We ran r2SCAN+U on Sr3NiScO6 (C2/c) and found that its energy separation between the spin-up and spin-down valence band maxima is 0.81 eV and its fully spin-polarised energy range at the bottom of the conduction band is 1.54 eV.

We ran r2SCAN + SOC on WMo₂Se₄S₂ (P3m1, #156) and found that its r2SCAN Eg w/ SOC is 0.80 eV.

When IrV₂Te₆ (C2/m, #12) is calculated with DFT (r2SCAN), the magnetic moment per atom is 0.00 μB/atom.

We ran hybrid DFT (HSE06) on RbBeCl3 (C2/m) and found that its calculated bandgap is 7.26 eV.

We ran DFT (r2SCAN) on Y6Ir2Ge (Immm) and found that its Fermi-level DOS including spin-orbit effects is 0.52 per eV per atom.

When SrZn₂InSn (I4mm, #107) is calculated with DFT (r2SCAN), the bare conduction-electron plasma energy Ep is 4.67 eV, the minimum Drude plasma frequency over polarization directions is 3.13 eV, the lowest plasmon energy is 11.54 eV, the solar-weighted absorptance of an optically thick sample is 43 %, the luminous transmittance of a 10 nm thick film is 18 % and the width of the photon-energy range with hyperbolic dispersion is 0.22 eV.

When CaMn₂C₂ (I4/mmm, #139) is calculated with DFT (r2SCAN), the principal EFG component Vzz at the Ca site is -2.60 ×10²¹ V/m², the calcium electric field gradient (EFG) asymmetry parameter is 0.00, the magnitude of CQ(Ca) is 2.56 MHz, the Ca NQR frequency ν_NQR (highest line) is 0.549 MHz, the principal EFG component Vzz at the Mn site is 5.93 ×10²¹ V/m² and the manganese electric field gradient (EFG) asymmetry parameter is 0.00.

When YTiF₇ (P2₁/c, #14) is calculated with hybrid DFT (HSE06), the calculated bandgap is 6.60 eV.

When Ni₃Pd₃Ge₂Si (P6̄2m, #189) is calculated with hybrid DFT (HSE06), the calculated bandgap is 0.00 eV.

When SnP₂O₆ (Pbca, #61) is calculated with hybrid DFT (HSE06), the calculated lowest direct bandgap is 4.87 eV, the bandgap calculated with spin–orbit coupling (SOC) is 4.85 eV and the calculated direct gap Eg,dir with spin-orbit coupling included is 4.85 eV.

When Y2Pt5Ga4 (Fmmm) is calculated with DFT (r2SCAN), the enthalpy of formation is -0.93 eV atom⁻¹.

When KMnInCl₄ (P2₁/m, #11) is calculated with r2SCAN+U+rVV10 shifted to the HSE06 gap, the direct absorption onset at α = 1 μm⁻¹ is 4.49 eV, the calculated absorption threshold measured from the band-gap energy is 0.10 eV, the direct absorption onset at α = 10 μm⁻¹ is 4.62 eV, the direct optical absorption coefficient α at λ = 589 nm is 0.00 per μm and the η_max of an ideal 0.5 μm thick solar cell (direct transitions only) is 0.0 %.

We ran hybrid DFT (HSE06) on Mn₃Cr₂Si₃O₁₂ garnet and found that its calculated lowest direct bandgap is 4.68 eV.

When the 193Ir Mössbauer spectrum of V₄IrGaC₂ (P6̄m2, #187) is calculated with DFT (r2SCAN), the Ir IS vs. Ir metal is 0.55 mm/s.

We ran DFT (r2SCAN) on Nb3V3Rh2 (R32) and found that its compression modulus is 220 GPa.

When HfFe4Ge6 (I-42m) is calculated with DFT (r2SCAN), the enthalpy of formation is -0.03 eV atom⁻¹.